At the r²SCAN+rVV10 level, the band of the symmetric W-C stretch of C bonded to O and three W (mixed with the skeletal bend at C bonded to O and three W; one mode per cell) at the reacting site after the step Ru(dmbd)(CO)3 → Ru(dmbd)(CO)2* + CO* (dmbd = 2,3-dimethylbutadiene) on clean W(110) (1.1 nm² cell) (remark: not checked against measurements; the product may have lower forms) shows an IR intensity per cell from the dynamic dipole normal to the surface of 0.3 km/mol. At the ωB97X-D3(BJ) level, the reactant complex of the gas-phase ligand exchange WH3Cl3 + BH3 → WH4Cl2 + BH2Cl (singlet) shows a B-Cl internuclear distance for the bond formed in going from reactants to products of 3.39 Å and a boron-chlorine bond order from Mayer analysis for the bond that the reaction forms of 0.00. At the HSE06 on r²SCAN geometries level, an O atom (bonded to 3 In and 1 Zn; 3.70 Å from the defect) at an O vacancy (charge +2; the missing O was bonded to 3 In and 1 Zn; nearest metals Zn at 2.0 Å, In at 2.4 Å, In at 2.5 Å, In at 2.6 Å and In at 3.3 Å) in amorphous InZnO_x (In/Zn = 2/1) (remark: such values missed their lab check; a learned potential made the glass) shows a NQCC C_Q for ¹⁷O of 2.64 MHz. According to HSE06, oxygen vacancy (V_O) in amorphous indium gallium zinc oxide with In:Ga:Zn = 3:2:1 (remark: a learned potential made the glass; not checked against measurements) has an inter-sample standard deviation of the long-range activation barrier for migration from the deepest site, charge state +2 of 0.21 eV. According to HSE06 (relaxed in HSE06), H_i defect in amorphous In-Si-Zn oxide, cation ratio In:Si:Zn = 3:1:2 (145-atom sample no. 4, Fermi level at the conduction band minimum, against ½H2) (remark: a learned potential made the glass; not checked against measurements; includes a lasting rearrangement of the glass) has an energy of formation at the most favourable site as a hydroxyl group with two neighbouring trapped electrons (charge -1) of 0.01 eV. According to LAK ΔSCF on r²SCAN geometries, an In atom (with a share of the trapped electrons; neighbours O at 2.09, 2.19, 2.23 and 2.26 Å; nearest metal Zn at 2.94 Å; 1.9 Å from the defect) at an O vacancy (charge 0; the missing O was bonded to 1 In and 2 Zn; nearest metals Zn at 1.6 Å, Zn at 1.6 Å, In at 1.9 Å, Zn at 3.3 Å and Zn at 3.4 Å) in amorphous InZnO_x (In/Zn = 1/2) (remark: not checked against measurements; a learned potential made the glass) has an In 3d binding energy relative to the average for indium in the defect-free film of 0.08 eV. According to B3LYP-D4/C-PCM, the first TS in the Ge-Si bond-breaking reaction of OH⁻(aq) with the SiGe model cluster Ge(SiH$_{3}$)(OH)$_{2}$-SiH$_{3}$ (4 further explicit waters, etchant at 1 mol/L, associative path; at this point: Ge-O forms and H transfer) has a Ge–Si(leaving group) distance of 2.400 Å, an imag. freq. (abs. value) of 880 cm-1, an incipient Ge–O bond length of 2.717 Å and an angle between the forming bond and the leaving-group bond of 76 °. According to RPBE//rev-vdW-DF2, bond scission in SiHI$_{3}$* yielding SiI$_{3}$* + H* on hexagonal MoSi$_{2}$(10$\bar{1}$1) terminated by Si atoms (remark: the saddle is mainly another motion than the bond's breaking; further bonds break past the saddle; the reactant is unbound in this method, so this means little) has a forward barrier E$_{a}$,fwd, referenced to the adsorbed reactant of 0.38 eV. According to HSE06, a Sc–Ta defect pair (ScHf–TaHf) in HZO (Pc) (polar orthorhombic phase, Hf and Zr in alternate (001) planes, charge +1, spin 1/2, about C1 symmetry, nucleus: O with 2 Hf at 2.04 to 2.22 Å and 1 Zr at 2.15 Å, 2.56 Å from the atom with the most spin) has a principal component of A(¹⁷O) with the smallest absolute value of -0.01 MHz, a ¹⁷O principal hyperfine coupling constant (middle by magnitude) of 0.30 MHz, a ¹⁷O A-tensor eigenvalue of largest magnitude of -50.4 MHz and a core-polarisation term of the isotropic ¹⁷O HFCC of 14.3 MHz. At the r²SCAN on HSE06 geometries level, a Ti interstitial defect (Ti$_{\mathrm{i}}$) in gallium(III) arsenide (charge +1, spin 3/2, about Td symmetry, nucleus: As with 4 Ga at 2.45 to 2.46 Å, 6.34 Å from the atom with the most spin, mean of 24 alike) shows a ⁷⁵As nuclear quadrupole coupling constant of -3.25 MHz and a spin density integrated over the atom's Voronoi cell of 0.003 electrons. At the r²SCAN molecular dynamics level, the recoil ejection of S from the surface of initially clean Mo(100) with 5.1 S atoms added per nm² (kick along the outward normal to the S atom, which has 5 S-Mo bonds to the surface and is outermost, 0.79 nm² cell at 0 K, one trajectory after a recoil of 7.471 eV) shows a restoring force F acting on the recoiling S atom at 96.02 fs of 0.34 eV/Å. According to r²SCAN on r²SCAN+rVV10 geometries, a surface O atom (bonded to 2 Zr, and to Si of the adsorbate; 0.1 Å below the adsorbate-free surface's top heavy atom) beside the adsorbed product of the step O-H* + SiH(NMe2)3 → O-SiH(NMe2)2* + HNMe2 on hydroxylated ($\bar{1}$11) face of monoclinic-phase ZrO$_{2}$ bearing 4.5 bridging OH groups per square nanometer (coverage 0.75 per nm²) (remark: the product may have lower forms) has an O Bader charge (ground state) of -1.54 e and an atoms-in-molecules (AIM) charge on O with the core vacancy present and its charge counted of -0.90 e. At the PBEsol level, the band of the bend of NH bonded to Ru and Si (mixed with the bend of CH bonded to two C and Ru; the higher in wavenumber of 2 such; one mode per cell) at the reacting site after the step N-H* + RuCp2 → N-Ru(C5H5)* + CpH on β-Si3N4(0001) with 6.0 NH2 and 6.0 NH per nm² (1.5 nm² cell) (remark: not checked against measurements; the product may have lower forms) shows an IR intensity per cell from the dynamic dipole normal to the surface of 34 km/mol. According to r2SCAN, an O atom (bonded to 1 In, 1 Ga and 2 Zn; 3.19 Å from the defect) at interstitial H (charge -1; as a hydroxyl; nearest metals Ga at 2.4 Å, Ga at 2.8 Å, Zn at 2.8 Å, In at 2.9 Å and In at 3.1 Å) in amorphous oxide with a metal composition of In:Ga:Zn = 2:3:1 (remark: such values missed their lab check; a learned potential made the glass; it may ionize in a larger cell; metals trap two of the electrons, and in HSE06 such forms are almost never as stable as charge +1; includes a lasting rearrangement of the glass) has a NQCC C_Q for ¹⁷O of -4.93 MHz and a quadrupolar asymmetry of 0.39. At the r2SCAN level, an In atom (bonded to 5 O; to 6 O without the defect; 2.89 Å from the defect) at an O vacancy holding two H (charge +2; as one H on metal and a hydroxyl; the missing O was bonded to 3 In; nearest metals In at 2.2 Å, In at 2.3 Å, In at 2.4 Å, In at 3.2 Å and In at 3.2 Å) in amorphous In2O3 (remark: not checked against measurements; a learned potential made the glass; without the cell's charged background, about 0.2 eV higher per unit of positive charge; with the core hole its sign may differ) shows an initial-state In 1s core-level binding energy shift relative to the In average in the defect-free film of 0.31 eV and a defect-induced initial-state shift in the In 1s binding energy of the same atom of 0.47 eV. At the ωB97M-V/SMD//B3LYP-D4 with no outer waters level, the aqueous conversion of [Bi(C3H4N2)2(H2O)6]³⁺ (distorted dodecahedral, singlet, ligand bound by 2 ring N, protonated at ring N ×2) to [Bi(C3H4N2)2(H2O)5]³⁺ (pentagonal bipyramidal, singlet, ligand bound by 2 ring N, protonated at ring N ×2) (balanced by liquid water; ligand, in any protonation state: pyrazole) (remark: not checked against measurements) shows a Gibbs energy change under standard-state conditions at 25 °C of -7.3 kJ mol⁻¹. According to rev-vdW-DF2, the reaction (CH3)3CNH2* → CH3C(CH2)(CH3)NH2* + H* on Ru(0001) precovered with 1.3 PhEt per nm² (1.59 nm² cell, PhEt: ethylbenzene) (remark: this method missed its lab check on clean surfaces' barriers; any barrier to entering the layer is left out) has an E$_{a}$,app (from the gas-phase reactant) of -0.52 eV. At the HSE06 level, monoclinic (P21/c) ZrO2 with La on 3.12% of the cation sites and V on 3.12% of the cation sites (stress-free, one quasi-random Zr30LaVO64 cell) (remark: not checked against measurements) shows a pseudocubic short-axis length of 5.164 Å, an intermediate pseudo-cubic cell parameter of 5.182 Å and a max(a$_{pc}$, b$_{pc}$, c$_{pc}$) of 5.370 Å. According to PBEsol, the band of the antisymmetric Hf-O stretch of O bonded to three Hf (mixed with the symmetric Hf-O stretch of OH bonded to two Hf; the 3rd highest in wavenumber of 3 such; one mode per cell) at the reacting site after the step O-H* + HfCl4 → O-HfCl3* + HCl on hydroxylated (001) face of monoclinic-phase HfO$_{2}$ with bridge-bonded OH at an areal density of 7.6 nm⁻² (1.1 nm² cell) (remark: not checked against measurements; the product may have lower forms; less sure, as it couples to atoms that were held; rough, from few k-points) has a per-cell infrared absorption intensity summed over x and y in the surface plane of 9.2 km/mol. According to HISS, C substituting for Si near the interface of nitrided SiO$_{2}$ with 4H-SiC(11$\bar{2}$0) (0.9 Å into the 4H-SiC from interface 1, at a site bonded to 1 C + 2 N + 1 O) (remark: one site in one model; the same calculation in HSE06 missed its lab check) has an ε(+1/0) − E$_{VBM}$, 4H-SiC of 0.33 eV and an ε(0/-1) − E$_{VBM}$, 4H-SiC of 3.66 eV. According to RPBE//rev-vdW-DF2, COOH/Ir(211) with 1.6 EtCp nm⁻² preadsorbed (1.82 nm² cell) (remark: the same calculation in rev-vdW-DF2 missed its lab check on clean surfaces) has a formation energy taking H$_{2}$O(g), CH$_{4}$(g) and H$_{2}$(g) as reference states of 1.41 eV. At the RPBE//r²SCAN+rVV10 level, the reaction SiH3CH3(g) → SiH2CH3* + H* (dissociative adsorption) at two neighbouring atoms of a step's edge (bare C and bare C) on stepped 4H-SiC(0001) surface with bilayer steps, H-terminated except at the reaction site (2.62 nm² cell) (remark: not checked against measurements) shows an adsorption energy before reaction (negative if bound) of 0.16 eV and a reaction energy from separated reactants to product of -2.93 eV. At the LC-ωPBE-D3(BJ)/SMD//B3LYP-D4 level, the H$_{3}$PO$_{4}$-assisted hydrolysis of the Si-O bond of SiF$_{3}$-OH in aqueous solution (3 further explicit waters, etchant at 1 mol/L, an alternative to the lowest path found, associative path) (remark: this method missed its lab check; a structure keeps a stray imaginary mode) shows an activation free energy at 25 °C (largest rise from the reactants or any earlier minimum) of 44.8 kJ mol⁻¹. At the r²SCAN+rVV10 level, an isolated Sb atom adsorbed at the B-type ledge of Au(111) (triangular microfacet geometry) (remark: not checked against measurements) shows an adsorption energy at the step foot, relative to the free atom (negative = bound) of -3.718 eV. According to r2SCAN, Ge at the coincidence interface of Mo(110) with β-Si3N4(0001) (one solute atom per 1.05 nm², matched at 15:2 surface cells, rotated by 19.5°, Si3N4 strained by 3.6% and 1.5%) (remark: not checked against measurements; an idealized interface, with no sites tried inside the Si3N4; the fracture surfaces are metastable; the parted face has a broken bond, near which the guest sits; includes a transfer of charge that parted faces wouldn't have) has a solute free-surface segregation energy, Si$_{3}$N$_{4}$ fracture surface vs bulk Mo substitutional site (negative if favourable) of -1.34 eV. According to r²SCAN on r²SCAN+rVV10 geometries, a surface Cu atom (bonded to 3 Cu, and to C of the adsorbate; 1.9 Å above the adsorbate-free surface's top heavy atom) beside the adsorbed product of the step AlMe* → Al* + Me* (earlier: AlMe3 monomer dissociates at its bond to Me, then the fragment gives Me to the face) on bare Cu(111) (coverage 1.14 per nm²) (remark: the product may have lower forms) has a Cu Bader charge (ground state) of 0.19 e and an atoms-in-molecules (AIM) charge on Cu with the core vacancy present and its charge counted of 0.65 e. At the DD-PBE0 on HSE06 geometries level, Ga on Al's site next to interstitial Cu in alpha-Al2O3 (R-3c) (charge +3, spin 1, about C1 symmetry, nucleus: Ga with 6 O at 1.85 to 2.20 Å, part of the defect, 3.78 Å from the atom with the most spin) shows a nuclear quadrupole coupling constant (NQCC) of gallium-69 of 17.9 MHz and a spin density integrated over the atom's Voronoi cell of 0.002 electrons. According to r²SCAN-D4/SMD//B3LYP-D4, the aqueous cleavage of the Si-N bond of Si(OH)3-N(SiH3)2 (a cluster model of silicon nitride) by H3PO4 with H3O⁺ (3 further explicit waters, etchant at 1 mol/L, its parts already together, associative path) (remark: this method missed its lab check) has a ΔG$_{RC}$ relative to isolated reactants (T = 25 °C) of 18.5 kJ mol⁻¹, a ΔG$_{TS1}$ relative to the sum of the isolated reactants (Si–O bond making, T = 25 °C) of 62.1 kJ mol⁻¹, a relative Gibbs energy of the intermediate adduct (25 °C, separated reactants taken as zero) of 31.4 kJ mol⁻¹, a ΔG(isolated reactants → transition state 2) for cleavage of the Si–N bond at 25 °C of 38.2 kJ mol⁻¹ and a Gibbs free energy change from the separated reactants to the product complex at 25 °C of -15.1 kJ mol⁻¹. At the r²SCAN+rVV10 level, the reaction B-N + CH3OH → B-OCH3 + H-N of one molecule with one B-N bond in amorphous SiBCN with 8% H (modelled as Si28B24N54C8H10) (at one 1.43 Å bond picked as typical, with the attacked B bonded to 2 N and 1 C, and the leaving N to 2 B and 1 Si at angles of 107° and 120° to the bond, in the product) (remark: the glass is a bond-switching model; other bonds change too; the attacked bond doesn't fully break) shows a Bader effective charge of the B being attacked of 2.18 e, a Bader charge of the leaving nitrogen of -1.95 e, a net atomic charge of the molecule's O from Bader analysis of -1.40 e and a Bader charge of the transferred hydrogen of 0.43 e. According to binary-encounter-Bethe (BEB) theory on G0W0 levels//ωB97X-D3(BJ), gaseous AlBr2I (name: dibromoiodoaluminium) (remark: not checked against measurements) has a ⟨σ$_{ion}$ v⟩ for Maxwellian electrons at kT_e = 2 eV of 5.5e-16 m³/s, a ⟨σ$_{ion}$ v⟩ for Maxwellian electrons at kT_e = 3 eV of 4.6e-15 m³/s, a ⟨σ$_{ion}$ v⟩ for Maxwellian electrons at kT_e = 5 eV of 2.9e-14 m³/s and a ⟨σ$_{ion}$ v⟩ for Maxwellian electrons at kT_e = 10 eV of 1.4e-13 m³/s. At the ωB97X-D3(BJ) level, the transition state of the gas-phase ligand exchange SiHF3 + BH3 → SiH2F2 + BH2F (singlet path) shows an unsigned imaginary frequency ν$_{i}$ of 155 cm-1, a silicon–boron interatomic distance for the additional bond joining the reactants of 2.33 Å, a Mayer bond order (MBO) of the additional Si–B bond linking the reactants of 0.21 and a Hirshfeld charge of the first reactant fragment of 0.06 e. At the r²SCAN+rVV10 level, the etch step (*As)2(*AsBr)GaBr → the surface without it + GaBr(g) (GaBr leaving; once the site has reacted with 1 Br2) on bare (110) facet of In$_{0.5}$Ga$_{0.5}$As (1.46 nm² cell) (remark: the alloy is an ordered stand-in) shows a zero-point correction to the reaction energy to the separated products of -0.05 eV.